Computed values

Formula & Symmetry & System & Method & Remark & Result \\
\hline
rock-salt HfN & Fm-3m & Zr substituting for Hf, 1 in 27 & rev-vdW-DF2 & - & density of states N(E) averaged over approximately E$_F$ ± 0.4 eV 0.284 states/eV per atom \\
Hf$_4$Nb$_2$TiC$_7$ & Imm2, orthorhombic & Ta on the Nb site (Ta$_{\mathrm{Nb}}$) (site 1 of 2), 1 out of 4 & MS-PBEl & - & density of states N(E) averaged over approximately E$_F$ ± 0.4 eV 0.235 states/eV per atom \\
Pd$_5$In & R32, rhombohedral & Ag on the Pd site (Ag$_{\mathrm{Pd}}$) (next to 2 In and 10 Pd), 1 out of 20 & r2SCAN+rVV10 & doubtful & density of states N(E) averaged over approximately E$_F$ ± 0.4 eV 0.738 states/eV per atom \\
Au$_3$Ag$_2$Bi$_3$ & P6$_3$/mcm, hexagonal & neutral Au antisite on the Ag site (Au$_{\mathrm{Ag}}$), supercell size: 32 atoms & r2SCAN meta-GGA & - & density of states N(E) averaged over approximately E$_F$ ± 0.4 eV 0.373 states/eV per atom \\
CdSn7O8 & P4mm & Au substituting for Sn (site 1 of 7), 1 in 14 & r2SCAN+rVV10 & doubtful: the cells may differ in a second way, such as a distortion that only some of them made, so their differences needn't come from the stated change & density of states N(E) averaged over approximately E$_F$ ± 0.4 eV 0.084 states/eV per atom \\
A15 trimolybdenum silicide & - & - & r2SCAN+D3(BJ) & - & density of states N(E) averaged over approximately E$_F$ ± 0.4 eV 0.461 states/eV per atom \\
AgTeCl$_2$F$_4$ & I4/mmm, tetragonal & - & r2SCAN-L & - & density of states N(E) averaged over approximately E$_F$ ± 0.4 eV 0.166 states/eV per atom \\
ScNbBi & Fmmm, orthorhombic & - & r2SCAN-L & - & density of states N(E) averaged over approximately E$_F$ ± 0.4 eV 0.761 states/eV per atom \\
Y$_2$Ru$_3$CoSi$_4$ & P$\bar{4}$m2, tetragonal & neutral Co antisite on the Ru site (Co$_{\mathrm{Ru}}$) (site 3 of 3), supercell size: 30 atoms & DFT (PBEsol) & - & density of states N(E) averaged over approximately E$_F$ ± 0.4 eV 0.475 states/eV per atom \\
Y5Ge3 & Fmmm & neutral C interstitial, 32-atom cell & r2SCAN+SOC & - & density of states N(E) averaged over approximately E$_F$ ± 0.4 eV 0.678 states/eV per atom \\
Rh$_5$Co$_8$Ni$_3$ & P3m1, trigonal & Pt on the Co site (Pt$_{\mathrm{Co}}$) (site 1 of 8), 4.17% Pt doping & DFT (PBEsol) & - & density of states N(E) averaged over approximately E$_F$ ± 0.4 eV 1.187 states/eV per atom; spin polarization ratio near the Fermi energy -27.60 %; net magnetic moment of the simulation cell (spin only) 49.84 μ_B; highest spin magnetic moment among all atomic sites 1.849 μ_B \\
Cu$_3$Al & P6$_3$/mmc, hexagonal & - & MGGAC & - & density of states N(E) averaged over approximately E$_F$ ± 0.4 eV 0.279 states/eV per atom \\
TaS$_2$ (tantalum disulfide) & R$\bar{3}$m, rhombohedral & Pt on the Ta site (Pt$_{\mathrm{Ta}}$), 25% Pt doping & DFT-LDA & - & density of states N(E) averaged over approximately E$_F$ ± 0.4 eV 0.391 states/eV per atom \\
ZrNb$_2$MoS$_8$ & Imm2, orthorhombic & - & optB88-vdW & - & density of states N(E) averaged over approximately E$_F$ ± 0.4 eV 0.675 states/eV per atom \\
Ni3Au2In2 & R-3m & Ga substituting for In, 25% Ga & SOGGA & doubtful: this method may have relaxed the cell to another structure than the given one & density of states N(E) averaged over approximately E$_F$ ± 0.4 eV 0.564 states/eV per atom \\
Pd$_{13}$Tl$_9$ & P$\bar{3}$m1, trigonal & neutral Pd self-interstitial (Pd$_{\mathrm{i}}$), supercell size: 44 atoms & HSEsol & - & density of states N(E) averaged over approximately E$_F$ ± 0.4 eV 0.289 states/eV per atom \\
Sc$_2$IrRu$_3$As$_4$ & C222, orthorhombic & - & M11-L & - & density of states N(E) averaged over approximately E$_F$ ± 0.4 eV 0.491 states/eV per atom \\
SrPdGe$_3$ & I4mm, tetragonal & Cu on the Pd site (Cu$_{\mathrm{Pd}}$), 1 out of 5 & HSE06 hybrid DFT & - & density of states N(E) averaged over approximately E$_F$ ± 0.4 eV 0.273 states/eV per atom \\
SrPd$_4$Bi$_2$ & I4/mcm, tetragonal & neutral Bi antisite on the Pd site (Bi$_{\mathrm{Pd}}$), supercell size: 28 atoms & DFT (PBEsol) & - & density of states N(E) averaged over approximately E$_F$ ± 0.4 eV 0.483 states/eV per atom \\
CaMg$_3$Zn$_8$ & Cm, monoclinic & - & DFT (PBEsol) & - & density of states N(E) averaged over approximately E$_F$ ± 0.4 eV 0.306 states/eV per atom \\
TaRuCo$_2$ & I4/mmm, tetragonal & - & HSE06 hybrid DFT & - & density of states N(E) averaged over approximately E$_F$ ± 0.4 eV 0.560 states/eV per atom \\
cubic BiIrTi6 & Pm-3 & substitutional Ni on the Ir site (Ni_Ir), 1 in every 4 substituted & HSE06 hybrid DFT & - & density of states N(E) averaged over approximately E$_F$ ± 0.4 eV 0.622 states/eV per atom \\
MnFe3PtNi3 & Imm2 & Zn substituting for Ni (site 2 of 3), 8.33% Zn & r2SCAN meta-GGA & - & density of states N(E) averaged over approximately E$_F$ ± 0.4 eV 0.646 states/eV per atom; spin polarization ratio near the Fermi energy -53.07 %; net magnetic moment of the simulation cell (spin only) 56.44 μ_B; highest spin magnetic moment among all atomic sites 3.479 μ_B \\
NbPt$_6$Ga & P4/mmm, tetragonal & - & r2SCAN meta-GGA & - & density of states N(E) averaged over approximately E$_F$ ± 0.4 eV 0.403 states/eV per atom \\